DFT results

In experiments on Rb (phase not stated), the band gap is 0 eV (a metal, no gap). HSE06 gives rubidium in Fddd, orthorhombic a computed band gap of 0.00 eV.